Computed values

* PbSnI6 (R3), under +2.25% shear between [1-100] and [0001]: PBE+D3(BJ) average nearest-neighbor distance ⟨dNN⟩ 2.945 angstrom, shortest Sn–neighbor distance in the first coordination shell 2.900 angstrom, longest center-to-vertex distance in the Sn coordination polyhedron 2.923 angstrom
* BiSc3Se2Te4, nanosheet: DFT (PBE) average nearest-neighbor distance ⟨dNN⟩ 2.839 angstrom, thickness t measured between outermost atomic centres 6.917 angstrom, lattice parameter a 4.087 angstrom, length of lattice vector b 7.190 angstrom, mean bond length between the Sc site and its 6 nearest neighbours 2.877 angstrom
* ordered Mg0.25Cd0.25Zn0.5O (Amm2), +2.4% biaxial strain in (001), no Poisson relaxation: DFT (PBE) average nearest-neighbor distance ⟨dNN⟩ 2.044 angstrom, shortest O–neighbor distance in the first coordination shell 2.013 angstrom, longest center-to-vertex distance in the O coordination polyhedron 2.280 angstrom
* Zr2HfCN2 (P3m1), keeping the Ti2HfCN2 lattice: DFT (PBE) average nearest-neighbor distance ⟨dNN⟩ 2.179 angstrom, mean bond length between the Zr site and its 6 nearest neighbours 2.203 angstrom
* ScAl3O6 (Pm), keeping the GaAl3O6 lattice: DFT (PBE) average nearest-neighbor distance ⟨dNN⟩ 1.863 angstrom, mean bond length between the Sc site and its 5 nearest neighbours 1.958 angstrom
* BiAlPAs (R3m), keeping the InAlPAs lattice: DFT (r2SCAN) average nearest-neighbor distance ⟨dNN⟩ 2.462 angstrom, mean bond length between the Bi site and its 4 nearest neighbours 2.694 angstrom
* GaAl5P3Sb3 (Cm), uniaxial strain ∥ [010]: +2%, transverse dimensions constant: DFT-LDA average nearest-neighbor distance ⟨dNN⟩ 2.442 angstrom, shortest P–neighbor distance in the first coordination shell 2.362 angstrom, longest center-to-vertex distance in the P coordination polyhedron 2.484 angstrom
* rock-salt ZrN (Fm-3m), -2.4% uniaxial strain along [001], other dimensions held: DFT (PBE) average nearest-neighbor distance ⟨dNN⟩ 2.242 angstrom, shortest N–neighbor distance in the first coordination shell 2.242 angstrom, longest center-to-vertex distance in the N coordination polyhedron 2.297 angstrom